Simulation summary

formula & space group & experiment & functional & result \\
\hline
AuSr2O2I & R-3m & - & r2SCAN+rVV10 & density 6.02 g/cm³; E_hull (compound itself excluded from the hull) 37 meV atom⁻¹; cohesion energy 4.57 eV per atom \\
Ni2LiSi & Fm-3m & - & DFT (r2SCAN) & density 6.13 g/cm³; E_hull (compound itself excluded from the hull) -47 meV atom⁻¹; cohesion energy 4.37 eV per atom; density of states at the Fermi level 0.54 per eV per atom \\
AlIr2Lu2 & Immm & - & DFT (r2SCAN) & density 13.21 g/cm³; E_hull (compound itself excluded from the hull) -14 meV atom⁻¹; cohesion energy 6.35 eV per atom; density of states at the Fermi level 0.38 per eV per atom \\
RuB2-type OsB2 & - & density = 12.83 g/cm³ (orthorhombic, theoretical density) & r2SCAN+rVV10 & density 12.88 g/cm³; E_hull (compound itself excluded from the hull) -2 meV atom⁻¹; cohesion energy 7.29 eV per atom; density of states at the Fermi level 0.18 per eV per atom \\